Calculated properties

| crystal | space group | case | functional | γ_surf [J m⁻²] |
|---|---|---|---|---|
| La2SiO4Te | Pbcm | (011) surface | r²SCAN | 0.7 |
| Ac3AlO6 | P2_1/c | (100) surface | r²SCAN | 0.8 |
| ScTi6Ru7 | R-3 | (07-72) surface | r²SCAN | 2.9 |
| NbMoO4 | Pbcn | (101) surface | r²SCAN | 1.2 |
| ReIrSi2 | P2_1 | (101) surface | r²SCAN | 2.0 |
| BaTiW29Al4Ge2B32 | P2/m | (010) surface | r²SCAN | 0.9 |
| Zr5W3Re4Si6 | Amm2 | (211) surface | r²SCAN | 2.8 |
| Sr5PtBi3 | P6_3/mcm | (0001) surface | r²SCAN+rVV10 | 0.7 |